Simulation summary

an extra Ni atom in amorphous LaAlO3, charge 0, mean over cells
functional: r²SCAN+rVV10 on r²SCAN geometries
remark: not checked against measurements; a learned potential made the glass
barrier to migrate 10 Å from its lowest site: 1.83 eV